ZrS (#129), sheared by +2.25% between the [100] and [001] axes by DFT-PBEsol (remark: doubtful) => mean carrier speed at the Fermi energy 5.053 10⁵ m/s
α-Ta2C, uniaxial strain ∥ [0001]: +3% by DFT-PBE (remark: doubtful) => mean carrier speed at the Fermi energy 3.830 10⁵ m/s